r2SCAN gives hafnium dioxide in P2_1/c, No. 14 (monoclinic baddeleyite phase, a < b < c, β = 100°, [001] tension, all other stress components relaxed) a transverse strain (perpendicular to the load and to [010], at 1% tensile strain) of 0.0 %, a transverse strain (perpendicular to the load and to [010], at 2.5% tensile strain) of -0.2 %, a transverse strain (perpendicular to the load and to [010], at 5% tensile strain) of -0.5 %, a transverse strain (perpendicular to the load and to [010], at 6.2% tensile strain) of -0.6 %, a transverse strain (perpendicular to the load and to [010], at 7.2% tensile strain) of -0.6 % and a transverse strain (perpendicular to the load and to [010], at 7.5% tensile strain) of -0.6 %.
LAK on r²SCAN geometries gives an In atom (neighbours O at 2.10, 2.11, 2.24 and 2.42 Å; nearest metal Zn at 2.99 Å; 2.18 Å from the defect) with the most spin in its sphere at an O vacancy (charge +1; the missing O was bonded to 2 In, 1 Ga and 1 Zn; nearest metals Zn at 2.2 Å, In at 2.2 Å, In at 2.4 Å, Ga at 2.8 Å and Zn at 3.2 Å) in amorphous-phase InGaZnO4 (remark: a learned potential made the glass; it may ionize in a larger cell; this form is never the stable one in HSE06) a net s spin on the atom (in its PAW sphere) of 0.108 electrons, a net p spin on the atom (in its PAW sphere) of 0.059 electrons and a net d spin on the atom (in its PAW sphere) of 0.005 electrons.
transition-state theory on optB88-vdW//r²SCAN+rVV10 predicts that the reaction O-H* + MoO2Cl2 → O-MoO2Cl* + HCl at a full inhibitor layer of trimethoxy(propyl)silane (bound by Si(nPr)(OMe)3 + H* → SiC5H13O2* + CH4O; 0.7 per nm²) on methylated a-SiO2 representing SiOCH, with surface densities of 2.8 nm⁻² for Si-CH3 and 1.4 nm⁻² for OH (1.45 nm² supercell, gas pressure 10 Pa) (remark: not checked against measurements; one patch of a glass that a learned potential made; the slab may have a lower form; with estimated vibrations) has a Arrhenius activation energy of the reaction from the adsorbed state (400 °C) of 1.03 eV, a log10 of the rate constant of the reaction from the adsorbed state in s⁻¹ (400 °C) of 5.5, a log10 of the reverse rate constant in s⁻¹ (400 °C) of 7.8, a log10 of the rate constant of desorption of the gaseous product in s⁻¹ (400 °C) of 13.1 and a log10 of the reaction probability per collision (400 °C) of -8.7.
RPBE//rev-vdW-DF2 predicts that the BH2N(C(CH3)(NCH3))(CH3) adsorbate on the Ru(0001) slab (remark: the same calculation in rev-vdW-DF2 missed its lab check on binding energies) has a harmonic free energy of adsorption at 10 Pa (200 °C) of 0.24 eV, a harmonic free energy of adsorption at 10 Pa (300 °C) of 0.58 eV and a harmonic free energy of adsorption at 10 Pa (400 °C) of 0.92 eV.
r²SCAN+rVV10//rev-vdW-DF2 predicts that *WCl5 → *WCl4 + *Cl over W(110) (remark: this method puts whole depositions too far uphill) has a reaction energy (each species adsorbed separately) of -0.96 eV.
r²SCAN+rVV10 predicts that Si2H6 adsorbate on a distorted, bare cubic TaN(100) slab (adsorbed without dissociation, 0.65/nm²) (remark: distant slab atoms move, so it may depend on the cell's size; the thin slab distorts; the surface is metastable, as it has a lower form; at best metastable, as a reacted form is lower in r2SCAN+rVV10) has a shortest bond from adsorbate H to surface Ta of 1.96 Å, a shortest bond from adsorbate Si to surface N of 1.75 Å, a largest change in Si-H bond length on adsorption of 0.225 Å and a largest change in Si-Si bond length on adsorption of 0.013 Å.
rev-vdW-DF2 predicts that the elementary step cyclo[C(CH2CH3)(O)CCHCHCHCH]* → cyclo[C(CH2CH3)(O)CCCHCHCH]* + H* on the Mo(321) surface has a C-H distance in the transition state (breaking bond) of 1.51 Å, a magnitude of the transition state's imaginary frequency (rigid slab) of 1071 cm-1, a net Bader charge on the adsorbate in the transition state of -2.28 e and a zero-point correction to the forward barrier of -0.20 eV.
PBEsol + dilute-defect thermodynamics gives V_Al in Os2Al3 in I4/mmm, No. 139 (multiplicity 2, point symmetry D_4h) (remark: the same calculation in r2SCAN missed its lab check on diffusion in compounds; uses lower magnetic states in which it wasn't relaxed) an effective (Arrhenius) formation energy at 300 °C (stoichiometric crystal) of 3.80 eV, an effective (Arrhenius) formation energy at 300 °C (0.2 at.% excess Al) of 4.35 eV and an effective (Arrhenius) formation energy at 300 °C (0.2 at.% excess Os) of 3.26 eV.